Calculated properties

compound, case, functional, remark, result
free-standing (011) slab of monoclinic (P21/c) HfO2 with 8 cation layers, "4 H2O(ads) per side per cell, cell area 37 Å²", r2SCAN+rVV10, not checked against measurements, mean effective coordination number CN_eff for cation plane 1 from the top surface and its counterpart from the bottom surface 6.7; mean effective coordination number CN_eff for cation plane 2 from the top surface and its counterpart from the bottom surface 6.7; mean effective coordination number CN_eff for cation plane 3 from the top surface and its counterpart from the bottom surface 6.7; mean effective coordination number CN_eff for cation plane 4 from the top surface and its counterpart from the bottom surface 6.7
cubic boron nitride, "point defect Sb(B), 1 × 10²⁰ cm⁻³ defects in the +1 charge state, 1 unpaired electron each, excluding scattering by free carriers", PBEsol (partly with r2SCAN force constants) + T-matrix and Boltzmann transport, "the same calculation in r2SCAN missed its lab check on dopants that give free carriers; the defect's scattering is probably a little low; leaves out scattering by the defect's spin or reorientation; from a small supercell, whose images affect the defect strongly", average phonon-defect scattering rate at 3 THz 16 ns⁻¹; average phonon-defect scattering rate at 4 THz 240 ns⁻¹; average phonon-defect scattering rate at 6 THz 160 ns⁻¹; average phonon-defect scattering rate at 8 THz 68 ns⁻¹; average phonon-defect scattering rate at 12 THz 100 ns⁻¹; average phonon-defect scattering rate at 16 THz 140 ns⁻¹
alpha-quartz silicon(IV) oxide, "Ge(Si)-Al(Si) associate, charge -1, atom: Al with 4 O at 1.73 to 1.74 Å, part of the defect", PBEsol ΔSCF on r2SCAN geometries, "such values missed their lab check, which had only other elements", Al 2p core-level shift with respect to Al_Si in the -1 charge state 0.01 eV
gas-phase dissociative electron attachment e⁻ + n-C5H12 → CH3CH2CHCH2CH3⁻ + H, parent molecule: pentane, CCSD(T)//ωB97X-D3(BJ), not checked against measurements, thermochemical reaction threshold ΔE(0 K) 4.19 eV
polycrystalline bcc Mo interconnect line with no liner, "depth-to-width ratio 2, at 295 K, specularity p = 0, grain length equal to conductor width", PBEsol + a Boltzmann-Landauer line model, not checked against measurements; some of the line model's inputs missed their lab checks; the grain boundaries' resistance may not be converged, "interconnect line resistance per unit length, trench width 8 nm 1700 Ω/μm; interconnect line resistance per unit length, trench width 10 nm 922 Ω/μm; interconnect line resistance per unit length, trench width 15 nm 311 Ω/μm; interconnect line resistance per unit length, trench width 20 nm 147 Ω/μm; interconnect line resistance per unit length, trench width 50 nm 15.5 Ω/μm"
"amorphous multicomponent oxide with In, Ga and Zn cations in a mole ratio of 4:1:1", "H atom (neighbours In at 1.95 Å (which has 5 O), In at 1.96 Å (5 O); nearest O at 2.60 and 2.77 Å) at an O vacancy holding one H (charge +1; as H on metal; the missing O was bonded to 3 In and 1 Ga; nearest metals In at 2.2 Å, In at 2.3 Å, Zn at 2.8 Å, In at 2.8 Å and Ga at 3.3 Å)", DFT (r2SCAN), "such values missed their lab check, which had only other elements; a learned potential made the glass", ²H C_Q 0.033 MHz; η (EFG) 0.80
Zn substituting for Si at the Σ11 (113)[1-10] symmetric tilt grain boundary in fluorite CoSi2, number of solute atoms per unit GB area = 2.13 nm⁻², PBEsol + Landauer transport, the same calculation in r2SCAN missed its lab check on pure metals' clean boundaries; may not be converged, added area-specific resistance vs. the undoped boundary -0.58 fΩ m²; RA 1.30 fΩ m²; mean electron reflection probability 51.2 %; Landauer conductance divided by cross-sectional area 0.3951 ×10¹⁵ S/m²
amorphous InZnO_x (In/Zn = 1/1), "In atom (neighbours O at 2.04, 2.05, 2.06 and 2.20 Å; nearest metal In at 3.05 Å; 2.26 Å from the defect) at an O vacancy (charge +1; the missing O was bonded to 4 In; nearest metals In at 2.1 Å, In at 2.3 Å, In at 2.4 Å, In at 2.4 Å and Zn at 3.3 Å)", HSE06 on r2SCAN geometries, not checked against measurements; a learned potential made the glass; it may ionize in a larger cell; this method's Ga and In couplings were 30 to 70% too small in two measured radicals; the isotropic part lacks core polarization; this form is never the stable one in HSE06, ¹¹⁵In Fermi contact hyperfine coupling 595 MHz; principal hyperfine parameter Aii of ¹¹⁵In (smallest in magnitude) 571 MHz; ¹¹⁵In hyperfine coupling tensor principal component (intermediate in magnitude) 572 MHz; strongest principal hyperfine coupling to the indium-115 nucleus 642 MHz
Σ3 [1-10] asymmetric tilt grain boundary with (110)/(114) boundary planes in fcc Cu, -, DFT (PBEsol), the same calculation in r2SCAN missed its lab check, EGB 0.489 J/m^2
amorphous Al2O3 with 7.2 OH per nm², "surface O atom (bonded to Al, and to N of the adsorbate; 0.6 Å below the adsorbate-free surface's top heavy atom) beside reacted NH (turned into NH2 (with H from the slab, on O)), coverage 0.90 per nm²", HSE06 ΔSCF on r2SCAN+rVV10 geometries, "one small patch, and a learned potential made the glass; the surface is metastable, as it has a lower form; other products may be lower", oxygen 1s ionisation energy referred to the adsorbate-free surface's vacuum level after calibration against a single measured line 536.88 eV; O 1s binding energy shift relative to the substrate peak 0.89 eV
amorphous InGaO_x (In/Ga = 2/1), "O atom (bonded to 3 In; 2.57 Å from the defect) at interstitial H (charge -1; as a hydroxyl; nearest metals Ga at 2.4 Å, In at 2.5 Å, Ga at 2.6 Å, In at 2.6 Å and In at 2.7 Å)", LAK on r2SCAN geometries, "such values missed their lab check; a learned potential made the glass; metals trap two of the electrons, and in HSE06 such forms are almost never as stable as charge +1", ¹⁷O quadrupole coupling C_Q (eQV_zz/h) 4.06 MHz
amorphous In-Ga-Zn oxide (In:Ga:Zn = 3:1:2), "O atom (of a hydroxyl; neighbours Zn at 2.14 Å (which has 5 O), In at 2.15 Å (6 O), In at 2.57 Å (6 O); H at 0.979 Å; 0.98 Å from the defect) at interstitial H (charge +1; as a hydroxyl; nearest metals Zn at 2.4 Å, In at 2.5 Å, In at 2.7 Å, Ga at 3.0 Å and In at 3.0 Å)", r2SCAN ΔSCF, "a learned potential made the glass; without the cell's charged background, about 0.2 eV higher per unit of positive charge", O 1s core-level binding energy shift relative to the O average in the defect-free film 0.89 eV
H-loss channel forming AlH(NCO)⁻ in DEA to gaseous AlH2(NCO), -, PBE0-D3(BJ)//ωB97X-D3(BJ), not checked against measurements, thermochemical reaction threshold ΔE(0 K) 1.85 eV
"amorphous multicomponent oxide with In, Ga and Zn cations in a mole ratio of 10:1:1", "In atom (bonded to 6 O; 3.72 Å from the defect) at interstitial H (charge +1; as a hydroxyl; nearest metals In at 2.6 Å, In at 2.6 Å, Ga at 2.7 Å, In at 3.1 Å and Zn at 3.2 Å)", LAK on r2SCAN geometries, "such values missed their lab check, which had only other elements; a learned potential made the glass", nuclear quadrupole interaction constant C_Q(¹¹⁵In) -127 MHz
amorphous In-Ga-Zn oxide (In:Ga:Zn = 1:1:4), "Zn atom (bonded to 4 O; 3.75 Å from the defect) at interstitial H (charge -1; as H on metal; nearest metals Ga at 1.6 Å, In at 2.2 Å, Zn at 2.5 Å, In at 3.4 Å and Ga at 3.5 Å)", HSE06 on r2SCAN geometries, "such values missed their lab check; a learned potential made the glass; usually not the lowest form at this charge; includes a lasting rearrangement of the glass; the sign means little, as η is near 1", ⁶⁷Zn quadrupole coupling constant (C_Q) -16.0 MHz
"non-crystalline Si2N2O with functional groups at areal densities of 1.7 nm⁻² (NH2), 3.4 nm⁻² (OH) and 3.4 nm⁻² (NH)", "etch step (*NH)2(*O)Si(OH) + HF(g) → (*NH)2SiF(OH) + *OH (HF breaking the Si-O back bond, with a neighbouring group of the surface as the proton's relay), Si site, starting coordination 2 O (1.62, 1.66 Å) + 2 N (1.70, 1.73 Å), rupture of the 1.66 Å bond, lateral cell area 1.18 nm²", HSE06-D3(BJ)//r2SCAN+rVV10, "one patch of a glass that a learned potential made; one site of one small amorphous model; the saddle covers only a later part of the step; the surface is metastable, as it has a lower form", "calculated gap between the highest occupied and lowest unoccupied levels of the thin slab at the TS, including surface states 5.13 eV"
luberoite (Pt5Se4), "crystal structure from r2SCAN, cell edges b, a, c in order of increasing length", PBEsol + Boltzmann transport with a constant mean free path, the same calculation in r2SCAN missed its lab check, single-band carrier concentration at 295 K from the absolute value of the mean RH 2.13 ×10²² cm⁻³; carrier Hall mobility normalised to a mean free path of 1 nm at 295 K 1.24 cm2/V·s
free pair of neutral iron and palladium atoms, "CM-frame energies, classical scattering off the repulsive wall of the lowest electronic state found", scalar-relativistic LDA, not checked against measurements, diffusion cross-section Q⁽¹⁾ at E = 100 eV 3.79 Å²; diffusion cross-section Q⁽¹⁾ at E = 300 eV 2.42 Å²; diffusion cross-section Q⁽¹⁾ at E = 1000 eV 1.37 Å²; diffusion cross-section Q⁽¹⁾ at E = 3000 eV 0.744 Å²
perovskite-type LaAlO3, "(001) layer biaxially strained by -1%, I4/mcm space group, pseudocubic a axis no longer than b", DFT (LDA), the same calculation in PBEsol on the r2SCAN+rVV10 structure missed its lab check, optical dielectric constant along the a axis 4.71; ion-clamped dielectric constant along b 4.71; cc component of the high-frequency dielectric tensor ε∞ 4.85
a-Si3N4 slab terminated by NH2 (4.3 nm⁻²) and NH (4.3 nm⁻²), "reaction Mo(CO)6 → MoC6O6(NH2)* (in which the surface's Si-N bond parts, with what it took from the surface in brackets) at a full inhibitor layer of benzenethiol (bound by PhSH + NH2* → C6H5S* + NH3; 3.4 per nm²), less one molecule per cell,, 1.16 nm² surface unit cell", HSE06-D3(BJ)//r2SCAN+rVV10, not checked against measurements; its edge-sharing tetrahedra may be unusually reactive; one patch of a glass that a learned potential made; the slab has a lower form, "ΔETS (vs. separated reactants) 1.05 eV; activation barrier relative to the adsorbed state 1.61 eV; transition-state energy difference between the inhibited and uninhibited surfaces (inhibited − uninhibited, each at its best site) 0.17 eV; final-state energy with products adsorbed, relative to reactants at infinite separation -0.39 eV"
AlH(CH3)Br(ads) on Al3Sc(111) with Al/Sc termination, -, RPBE//rev-vdW-DF2, "the same calculation in rev-vdW-DF2 missed its lab check; some starts fell apart, so it may be short-lived", "adsorption energy (negative values indicate binding) -1.04 eV; E_form using solid Al and HBr, CH4 and H2 gases as references -1.04 eV"
tetragonal (P42/nmc) Hf0.5Zr0.5O2 with Nb on 12.5% of the cation sites and compensating vacancies on 3.12% of the cation sites, "stress-free, one quasi-random Zr14Hf13Nb4O64 cell", DFT (PBEsol), "not checked against measurements; the tetragonal cell is distorted, and is tetragonal only on average", tr(ε∞)/3 5.53
MeNH2 adsorbed on bare W(110), "adsorbed as the whole molecule, 0.88 per square nanometre", rev-vdW-DF2, the same calculation in r2SCAN+rVV10 missed its lab check, E_ads (negative for stable adsorption) -1.39 eV
bare TiN(100), "bis(ethylbenzene)molybdenum adsorbed, 1.16 nm² cell", r2SCAN+rVV10, -, "shortest hydrogen–titanium distance, from the molecule to the surface 2.49 Å; Bader charge of the adsorbate -0.10 e"
"amorphous multicomponent oxide with In, Ga and Zn cations in a mole ratio of 4:2:3", "O atom (bonded to 2 In and 2 Zn; 3.20 Å from the defect) at an O vacancy (charge +2; the missing O was bonded to 2 In and 2 Zn; nearest metals In at 2.2 Å, Zn at 2.3 Å, Zn at 2.4 Å, In at 2.5 Å and In at 3.4 Å)", HSE06 on r2SCAN geometries, such values missed their lab check; a learned potential made the glass, ¹⁷O quadrupole coupling C_Q (eQV_zz/h) 2.91 MHz
dissociation of adsorbed Al(CH3) into Al* and CH3* on Al/Rh-terminated RhAl(110), -, optB88-vdW//rev-vdW-DF2, the same calculation in rev-vdW-DF2 missed its lab check, activation energy (Ea) relative to the adsorbed reactant state 1.47 eV
wet-etch step in which aqueous OH⁻ breaks the Si-Ge bond of the SiGe cluster model SiF3-GeH3, "1 M etchant, 3 more waters treated explicitly, associative channel", LC-ωPBE-D3(BJ)/SMD//B3LYP-D4, this method missed its lab check, G(product complex) − G(separated reactants) at 25 °C -158.6 kJ mol⁻¹
single interstitial Ta atom in a-Ta4N, "relaxation started from the biggest holes in the network, averaged over sites", PBEsol on r2SCAN geometries, not checked against measurements; a learned potential made the glass, dissolution energy relative to bulk Ta 0.13 eV
amorphous indium gallium zinc oxide (In:Ga:Zn = 2:1:3 in atomic ratio) with interstitial hydrogen, "charge +1, hydroxyl configuration, O coordinated to Ga at 1.90 Å and In at 2.61 Å, second-nearest O to H at 1.78 Å", DFT (r2SCAN), a learned potential made the glass; this method's wavenumbers just missed their lab check, "ω(O-H), harmonic stretch 3320 cm^-1; O–H bond distance 0.984 Å; Bader charge of the hydrogen atom 0.59 e"
Si–O bond cleavage in Si(CH3)3-OSi(OH)3 (silylated oxide or low-k film cluster model) by HF2⁻ in aqueous solution, "1 M etchant, 3 more waters treated explicitly, associative channel", ωB97M-V/SMD//B3LYP-D4, "this method missed its lab check; in ωB97M-V/SMD it lies below a neighboring minimum, so is no barrier from that side", "ΔG‡(TS1) relative to separated reactants (Si–F formation + 2 H transfers, 25 °C) 81.4 kJ mol⁻¹; ΔG(TS2, Si–O cleavage + H transfer) vs. separated reactants at 25 °C 70.9 kJ mol⁻¹"
HCN adsorbed on tetragonal MoSi2(110) with mixed Mo/Si termination, -, detailed balance with unit sticking on r2SCAN+rVV10//rev-vdW-DF2, the same calculation in rev-vdW-DF2 missed its lab check on binding energies, "desorption rate constant at 200 °C, log10(k/s⁻¹) -7.3; desorption rate constant at 300 °C, log10(k/s⁻¹) -3.0; desorption rate constant at 400 °C, log10(k/s⁻¹) 0.0"
PF2(ads) → PF(ads) + F(ads) on NiAl(110) with mixed Al/Ni termination, -, rev-vdW-DF2, this method missed its lab check, activation energy (Ea) relative to the adsorbed reactant state 0.08 eV